hexagonal Co3Ni2Y [P6/mmm, hexagonal] | DFT (r2SCAN) | μ₀H_A (r²SCAN): 9.9 T | dimensionless magnetic hardness from the r²SCAN meta-GGA: 2.45 | r2SCAN upper bound on the energy product: 135 kJ/m³ | magnetization μ_0M (r2SCAN): 0.82 T